Calculated properties

WIrCoNi (space group Pmmm) by SevenNet-l3i5 (machine-learned potential) -> enthalpy of formation -0.12 eV atom⁻¹
Ta₂SiGe (space group Immm) by r2SCAN -> enthalpy of formation -0.13 eV atom⁻¹
Ti2S3Se (space group P3m1) by rev-vdW-DF2 -> enthalpy of formation -1.29 eV atom⁻¹
Mg₂GeSiO₆ (space group R3) by PBE -> enthalpy of formation -2.39 eV atom⁻¹
RuCo (space group R-3m) by MACE-MPA-0 (machine-learned potential) (remark: not the ground state) -> enthalpy of formation 0.20 eV atom⁻¹
Sm₂YCdZn₄ (space group R3̄m) by LDA -> enthalpy of formation -0.28 eV atom⁻¹
Pd₆Li₆Zn₂SnGe (space group Fmm2) by PBE -> enthalpy of formation -0.43 eV atom⁻¹
LuYAl₂O₆ (space group P4/mmm) by PBE (remark: doubtful: it includes the strain energy of another functional's geometry) -> enthalpy of formation -3.12 eV atom⁻¹
Au₃In₂Sn (space group C2/m) by PBE -> enthalpy of formation -0.09 eV atom⁻¹
Pb3Zr2Se7 (space group I4/mmm) by SevenNet-0 (machine-learned potential) -> enthalpy of formation -0.77 eV atom⁻¹
Co2GeSi (space group Pmn21) by LDA (remark: doubtful: it includes the strain energy of another functional's geometry) -> enthalpy of formation -0.47 eV atom⁻¹
Pb₂CeWS₆ (space group P4/mmm) by PBEsol -> enthalpy of formation -0.47 eV atom⁻¹